DFT results

Within DFT-r2SCAN, Pt₃Te₂(101̄1) surface (R32, No. 155) is found to have a r²SCAN adsorption energy of H of -0.16 eV, a r²SCAN adsorption energy of S of 0.067 eV and a r2SCAN-calculated ΔΔE_ads(H − S) of -0.23 eV.